Computed values

## tetragonal Zr-Hg compound Zr5Hg (P4/mmm)
PBEsol results
density of states within about 0.2 eV of the Fermi level: 1.083 states/eV per atom

## ZrTiNi2Ge4 (P4mm)
rev-vdW-DF2 results
density of states within about 0.2 eV of the Fermi level: 0.702 states/eV per atom

## trigonal hafnium titanium vanadium nitride (HfTiVN3) (P3m1)
r2SCAN+SOC results
density of states within about 0.2 eV of the Fermi level: 0.495 states/eV per atom

## cubic Lu-Ag-In compound LuAg2In (Fm-3m)
PBEsol results
density of states within about 0.2 eV of the Fermi level: 0.343 states/eV per atom
mean Fermi velocity: 7.691 10⁵ m/s
Drude plasma energy (mean over directions): 5.173 eV
resistivity times mean free path, ρλ (mean over directions): 14.80 10⁻¹⁶ Ω m²

## tetragonal Ta-Mo-Pd compound Ta2MoPd (P4/mmm)
MS2 results
density of states within about 0.2 eV of the Fermi level: 0.825 states/eV per atom
mean Fermi velocity: 4.210 10⁵ m/s

## cubic yttrium platinum boride (Y2Pt6B) (Fm-3m), cell parameters taken from Y2Ni6B
optB86b-vdW results
density of states within about 0.2 eV of the Fermi level: 0.643 states/eV per atom

## cubic Ta-W-Al compound Ta2WAl (Fm-3m)
MS2 results
density of states within about 0.2 eV of the Fermi level: 1.113 states/eV per atom
mean Fermi velocity: 2.724 10⁵ m/s

## WZrGe2 (P-6m2)
HSE06 results
remark: doubtful
density of states within about 0.2 eV of the Fermi level: 0.371 states/eV per atom